r²SCAN molecular dynamics run on hydroxylated monoclinic-HfO₂(1̄11) carrying 2.3 terminal and 2.3 bridging OH/nm², after 3.1/nm² substitutions of Cl for OH, one impact of a neutral 50 eV Ar atom, incident along the normal, aimed at a point 0.1 Å from the highest Hf atom, on a line that passes 1.87 Å from O at the top and 0.10 Å from Hf 1.0 Å below the top, slab at 0 K, depths below the host's highest atom, negative above it (remark: the pseudopotentials make the closest collision's repulsion too high; the total energy wasn't well conserved; one trajectory, not a mean) finished: kinetic energy of the projectile (at 24.6 fs) = 1.49 eV, kinetic energy of the projectile (at 33.2 fs) = 20.57 eV, kinetic energy of the projectile (at 39.6 fs) = 21.59 eV, kinetic energy of the projectile (at 45.9 fs) = 21.77 eV, kinetic energy of the projectile (at 52.3 fs) = 21.78 eV
HSE06 ΔSCF on r²SCAN geometries run on 4H-SiC in P63mc, As on Si's site next to F on C's site, 4H polytype, charge +2, on the C site with 4 Si at 1.89 Å and the Si site with 4 C at 1.89 to 1.90 Å, atom: F with 2 Si at 1.83 to 1.84 Å, part of the defect (remark: such values missed their lab check, which had only other elements) finished: core-level F 1s binding-energy shift (relative to F on C's site at charge +1) = 0.37 eV
DD-r²SCAN run on alpha-quartz silica, V_O-C_Si, net spin 1 μB at charge +1 and 0 μB at charge 0, in a metastable form at charge 0 (remark: one charge is never the lowest (negative U); one vibration describes it poorly; such barriers missed their lab check, and real ones can be far lower) finished: classical capture barrier from the configuration-coordinate curves (hole capture at charge 0) = 0.38 eV, Marcus capture barrier (hole capture at charge 0) = 0.21 eV
ωB97M-V//r²SCAN+rVV10 run on MgF₂ (110) surface, ligand transfer F* + Ga(NMe2)3 → NMe2* + GaF(NMe2)2, which hands NMe2 to a top Mg atom (originally bonded to 5 F), 1.58 nm² cell (remark: r2SCAN+rVV10 missed its lab check on barriers; a higher saddle may lie on the way; a lower path may exist) finished: activation barrier (from the adsorbed state) = 1.99 eV, transition-state energy (relative to the separated reactants) = -0.31 eV, reverse barrier (from the adsorbed products) = 0.18 eV, overall barrier (largest rise from any state to a later one, desorption included) = 4.02 eV
r²SCAN run on cubic diamond (carbon), Cᵢ, charge -1, D2 but nearly D2d symmetry, local vibrational mode: the highest of 2, mainly a stretch of C-C finished: isotope shift of the harmonic wavenumber (¹³C in place of ¹²C at the defect's C) = -38.9 cm-1, isotope shift of the harmonic wavenumber (¹³C in place of ¹²C at a C 1.29 Å from the defect's C) = -34.1 cm-1
RPBE//rev-vdW-DF2 run on Rh(hfac)(CO)2 adsorbed on Rh(211) precovered with 5.6 Al per nm², 1.78 nm² cell, hfac: hexafluoroacetylacetonate (remark: the same calculation in rev-vdW-DF2 missed its lab check on clean surfaces; it may split as it lands) finished: adsorption energy (negative if bound) = -2.78 eV
r²SCAN run on amorphous indium-zinc oxide (1:5 In:Zn), O atom (bonded to 4 Zn; 3.01 Å from the defect) at interstitial H (charge -1; as a hydroxyl; nearest metals Zn at 2.3 Å, Zn at 2.5 Å, Zn at 2.5 Å, Zn at 2.5 Å and In at 2.8 Å) (remark: not checked against measurements; a learned potential made the glass; it may ionize in a larger cell; metals trap two of the electrons, and in HSE06 such forms are almost never as stable as charge +1; includes a lasting rearrangement of the glass; without the cell's charged background, about 0.2 eV higher per unit of positive charge; with the core hole its sign may differ) finished: initial-state O 1s binding-energy shift (relative to its element's mean in the defect-free film) = -0.22 eV, initial-state O 1s binding-energy shift (relative to the same atom without the defect) = -0.29 eV
LAK ΔSCF on r²SCAN geometries run on amorphous In-Zn oxide (In:Zn = 1:3), O atom (of those within 4 Å) whose 1s level changes most at interstitial H (charge -1) (remark: not checked against measurements; a learned potential made the glass; without the cell's charged background, about 0.2 eV higher per unit of positive charge; some sites may ionize in a larger cell; some sites aren't minima in HSE06; some sites include a lasting rearrangement of the glass; most sites probably have a lower form) finished: core-level O 1s binding-energy shift (relative to its element's mean in the defect-free film, mean over 28 sites) = -0.40 eV, core-level O 1s binding-energy shift (relative to its element's mean in the defect-free film, lowest of 28 sites) = -0.92 eV, core-level O 1s binding-energy shift (relative to its element's mean in the defect-free film, highest of 28 sites) = 0.59 eV, core-level O 1s binding-energy shift (relative to its element's mean in the defect-free film, mean over the 7 sites where it's bonded to 2 In and 2 Zn) = -0.42 eV, core-level O 1s binding-energy shift (relative to its element's mean in the defect-free film, mean over the 13 sites where it's bonded to 1 In and 3 Zn) = -0.31 eV, core-level O 1s binding-energy shift (relative to its element's mean in the defect-free film, mean over the 5 sites where it's bonded to 4 Zn) = -0.44 eV
r²SCAN run on amorphous In-Ga-Zn oxide (In:Ga:Zn = 4:1:1), In atom (neighbours O at 2.07, 2.11, 2.12 and 2.29 Å; H at 2.40 Å; nearest metal Zn at 2.90 Å; 1.94 Å from the defect) at an O vacancy with one H 3.5 Å away (charge 0; as H on metal; the missing O was bonded to 2 In, 1 Ga and 1 Zn; the metals nearest to the vacant site are Zn at 1.9 Å, In at 1.9 Å, Zn at 2.7 Å, In at 2.7 Å and In at 3.5 Å) (remark: not checked against measurements; a learned potential made the glass; it may ionize in a larger cell; this method's Ga and In couplings were 30 to 70% too small in two measured radicals; the isotropic part lacks core polarization; this form is never the stable one in HSE06) finished: isotropic ¹¹⁵In hyperfine coupling = 1502 MHz, principal ¹¹⁵In hyperfine value (smallest in size) = 1450 MHz, principal ¹¹⁵In hyperfine value (middle in size) = 1452 MHz, principal ¹¹⁵In hyperfine value (largest in size) = 1604 MHz
DD-PBE0 on HSE06 geometries run on w-aluminum nitride, Ti_Al-Ca_Al, charge -1, spin 1/2, about Cs symmetry, nucleus: Al with 4 N at 1.84 to 1.90 Å, 3.16 Å from the atom with the most spin, mean of 2 alike finished: quadrupole coupling eQVzz/h of ²⁷Al = -3.10 MHz, net spin on the atom (in its Voronoi cell) = 0.002 electrons
r²SCAN run on Cu2O in Pn-3m, interstitial H, charge +1, Cs symmetry, local vibrational mode: the highest of 6 found about its light atoms, mainly a stretch of O-H (remark: the structure may be metastable in r2SCAN) finished: harmonic wavenumber = 3429 cm-1, harmonic wavenumber (D in place of the defect's H) = 2498 cm-1, harmonic wavenumber (¹⁸O in place of ¹⁶O at an O 0.98 Å from the defect's H) = 3418 cm-1
rev-vdW-DF2 run on MoOCl3 adsorbed on Mo(110) precovered with 3.6 C2H5 per nm², 1.12 nm² cell (remark: it may split as it lands) finished: shortest bond from adsorbate Mo to surface Mo = 2.43 Å, shortest bond from adsorbate Cl to surface Mo = 2.60 Å, shortest bond from adsorbate O to surface Mo = 2.07 Å, longest Mo-Cl bond length within the adsorbate = 2.53 Å, Mo-O bond length within the adsorbate = 2.14 Å
r²SCAN on HSE06 geometries run on zircon-type hafnium silicate, Si_Hf-Si_Hf, charge +1, spin 1/2, about C1 symmetry, nucleus: Si with 4 O at 1.59 to 1.68 Å, part of the defect, 3.97 Å from the atom with the most spin (remark: the isotropic part lacks core polarization) finished: isotropic ²⁹Si hyperfine coupling a = 0.02 MHz, axial ²⁹Si hyperfine coupling b (A∥ = a + 2b) = -0.20 MHz
optB88-vdW//rev-vdW-DF2 run on the reaction MoF5* + H* → MoF4* + HF* on Si-terminated Mo5Si3(110) (remark: this method puts whole depositions too far uphill) finished: reaction energy (each species adsorbed separately) = 1.36 eV
r²SCAN run on amorphous indium gallium zinc oxide with an atomic ratio of In:Ga:Zn = 2:3:1, O atom (bonded to 3 Ga; 3.74 Å from the defect) at an O vacancy with one H 2.0 Å away (charge -1; as H on metal; the missing O was bonded to 1 In and 2 Ga; the metals nearest to the vacant site are In at 1.5 Å, Ga at 2.0 Å, Ga at 2.6 Å, Zn at 3.3 Å and Ga at 3.4 Å) (remark: not checked against measurements; a learned potential made the glass; it may ionize in a larger cell; metals trap two of the electrons, and in HSE06 such forms are almost never as stable as charge +1; without the cell's charged background, about 0.2 eV higher per unit of positive charge; with the core hole its sign may differ) finished: initial-state O 1s binding-energy shift (relative to its element's mean in the defect-free film) = -0.88 eV, initial-state O 1s binding-energy shift (relative to the same atom without the defect) = -0.05 eV
rev-vdW-DF2 run on Cl adatom on Al/Co-terminated CoAl(110) with 13.2 Al per nm² preadsorbed, 0.91 nm² cell (remark: the surface itself rearranges) finished: net Bader charge on the adsorbate = -0.90 e, work function change on adsorption = -0.07 eV, highest harmonic wavenumber of the adsorbate = 204 cm-1
LC-ωPBE-D3(BJ)/SMD//B3LYP-D4 run on oxidation of the Si-H bond of SiH(GeH₃)₂-H (SiGe cluster model) by H₂O₂(aq) with F⁻(aq), 3 further explicit waters, etchant at 1 mol/L, its parts already together, multistep oxidation (remark: this method missed its lab check) finished: Gibbs energy of the reactant complex relative to the separated reactants (25 °C) = 19.4 kJ/mol, Gibbs energy of the first transition state relative to the separated reactants (Si-O forms and 2 H transfers, 25 °C) = 84.6 kJ/mol, Gibbs energy of the intermediate relative to the separated reactants (adduct, 25 °C) = 82.3 kJ/mol, Gibbs energy of the second transition state relative to the separated reactants (H-O forms, Si-H breaks, O-O breaks and H transfer, 25 °C) = 154.4 kJ/mol, Gibbs energy of the product complex relative to the separated reactants (25 °C) = -389.9 kJ/mol
r²SCAN run on amorphous indium-zinc oxide (2:1 In:Zn), O atom (bonded to 4 In; 3.27 Å from the defect) at an O vacancy with one H 4.4 Å away (charge -1; as H on metal; the missing O was bonded to 2 In and 2 Zn; the metals nearest to the vacant site are In at 1.8 Å, In at 2.0 Å, Zn at 2.2 Å, Zn at 3.2 Å and In at 3.5 Å) (remark: not checked against measurements; a learned potential made the glass; the structure isn't a minimum in HSE06; it may ionize in a larger cell; metals trap two of the electrons, and in HSE06 such forms are almost never as stable as charge +1; without the cell's charged background, about 0.2 eV higher per unit of positive charge; with the core hole its sign may differ) finished: initial-state O 1s binding-energy shift (relative to its element's mean in the defect-free film) = -0.24 eV, initial-state O 1s binding-energy shift (relative to the same atom without the defect) = -0.01 eV
PBE0-D4//rev-vdW-DF2 run on sublimation Tl4(OtBu)4(s) → Tl4(OtBu)4(g), molecular crystal, space group P-43n, 8 formula units per primitive cell (remark: the same calculation in rev-vdW-DF2 missed its lab check on differences between like compounds) finished: static sublimation energy (no vibrations) = 122.9 kJ/mol, sublimation enthalpy at 298 K (estimated as the static energy minus 2RT) = 117.9 kJ/mol, D4 dispersion part of the static sublimation energy = 146.4 kJ/mol
HSE06 on r²SCAN geometries run on amorphous In-Ga oxide (In:Ga = 1:2), O atom (bonded to 4 Ga; 3.16 Å from the defect) at an O vacancy (charge 0; the missing O was bonded to 1 In and 2 Ga; nearest metals In at 1.6 Å, Ga at 1.7 Å, Ga at 2.4 Å, Ga at 3.2 Å and Ga at 3.7 Å) (remark: such values missed their lab check; a learned potential made the glass; the sign means little, as η is near 1) finished: quadrupole coupling C_Q of ¹⁷O = -2.66 MHz
r²SCAN+rVV10 run on Ge(100)-(2×1), with one H on each dimer atom, etch step (*Ge)2(*GeH)GeCl + Cl(g) → (*Ge)2GeCl2 + *GeH• (Cl• breaking the Ge-Ge dimer bond), 1.28 nm² cell (remark: this method missed its lab check on barriers; a barrierless path may exist; a lower path may exist; its electronic state is in doubt; semilocal DFT tends to lower or remove radicals' barriers; the etchant has already bound at the start; the saddle covers only part of the step; the saddle may be that of another motion) finished: reverse barrier = 0.42 eV
r²SCAN run on amorphous In-Ga-Zn oxide (In:Ga:Zn = 1:1:4), O atom (bonded to 1 Ga and 2 Zn; to 1 Ga and 3 Zn without the defect; 1.60 Å from the defect) at an O vacancy (charge +2; the missing O was bonded to 2 In and 2 Zn; nearest metals Zn at 2.2 Å, Zn at 2.2 Å, Ga at 2.7 Å, In at 2.8 Å and In at 2.9 Å) (remark: not checked against measurements; a learned potential made the glass; without the cell's charged background, about 0.2 eV higher per unit of positive charge; with the core hole its sign may differ) finished: initial-state O 1s binding-energy shift (relative to its element's mean in the defect-free film) = 0.45 eV, initial-state O 1s binding-energy shift (relative to the same atom without the defect) = 0.52 eV
optB88-vdW on rev-vdW-DF2 geometries run on (110) face of bare tantalum, ordered monolayer of the alcohol C8H18O (R-OH → RO* + ½ H2, R = octyl) (remark: not checked against measurements; a small difference, which magnifies errors) finished: reaction energy per added molecule (on going from 3.72 to 4.35 per nm², negative if favourable) = -3.0 eV, reaction energy per added molecule (on going from 4.35 to 5.21 per nm², negative if favourable) = -2.4 eV
HSE06 run on near-interfacial O_i defect in the SiO₂-on-4H-SiC(112̄0) structure, 7.4 Å into the 4H-SiC from interface 2, bonded to 1 C + 2 Si at charge +2, bonded to 4 Si at charge -2 (remark: one site in one model; this method missed its lab check) finished: isotropic Si-29 hyperfine coupling of the atom with the most spin (charge state -1) = -71.6 MHz